DFT results

LC-ωPBE predicts that a neutral Li interstitial in Li3As [P63/mmc] (24-atom cell) has a computed gap between filled and empty levels of 0.000 eV. sX-LDA predicts that an Al-on-Zn substitution (AlZn) (site 2 of 5) in MgZn₅Te₆ [P3m1, No. 156] (1 in 15) has a computed gap between filled and empty levels of 0.000 eV. r2SCAN+D3(BJ) predicts that a neutral P vacancy (VP) (site 3 of 4) in In₃Al₃P₄As₂ [P3m1, No. 156] (36-atom cell) has a computed gap between filled and empty levels of 0.000 eV. HSE06+D3(BJ) predicts that a Fe-on-Ga substitution (FeGa) (site 1 of 4) in In₄Ga₄SSe₇ [Cm, No. 8] (1 in 8) has a computed gap between filled and empty levels of 0.366 eV, a net spin moment of the cell of 5 μB and a largest spin moment on one atom of 3.745 μB.